Computed values

At the r2SCAN meta-GGA level, the point defect Cd_In in AgInTe2 (space group #33) (1 in 8) shows a substitution energy of 0.54 eV. According to r2SCAN meta-GGA, La3CuN3 (space group #123) has a near-Fermi-level density of states (DOS, window half-width ≈ 0.4 eV) of 0.215 states/eV per atom. According to DFT (PBEsol), CrFe2Pt9 (space group #123) (remark: not the ground state) has a near-Fermi-level density of states (DOS, window half-width ≈ 0.4 eV) of 1.137 states/eV per atom, a spin polarization around the Fermi energy of -7.64 % and a largest single-site spin moment (m_max) of 3.318 μB. According to HSE06 hybrid DFT, Si substituting for S (site 1 of 3) in 6H-ZnS (space group P63mc) (1 in 24) (remark: doubtful) has a calculated largest gap near E_F of 1.366 eV, a net spin magnetic moment per cell of 0.500 μB and a largest single-site spin moment (m_max) of 0.112 μB. In experiments on undoped ZnS (6H, P63mc), the band gap is 3.84 eV. According to HSE06 hybrid DFT, monoclinic Cu2SiS3 has an a-axis length of 6.333 angstrom, a lattice constant b of 11.21 angstrom, a unit-cell edge length c of 6.282 angstrom, a ρ_calc of 3.933 g/cm³, an average nearest-neighbor distance of 2.173 angstrom and a lattice angle β of the conventional cell of 107.8 °. Measurements on it find a = 5.29, c = 10.156 Å (low-temperature form, 298 K, on the paper's own axes) and a density of 3.63 g/cm³ (low-temperature). At the DFT (PBEsol) level, the point defect As_Ge[0] (site 3 of 3) in La2Pd4Ge3As (space group #99) (30-atom cell, from the pure elements) shows a formation energy E_f of -0.09 eV. At the HSE06 hybrid DFT level, Ta9Pd25Si2 (space group #71) (middle pair) shows a near-Fermi-level density of states (DOS, window half-width ≈ 0.4 eV) of 0.313 states/eV per atom. At the r2SCAN+rVV10 level, MoW5S3Te9 (space group #8) (far pair) shows a defect–defect interaction energy (negative if attractive) of 0.000 eV.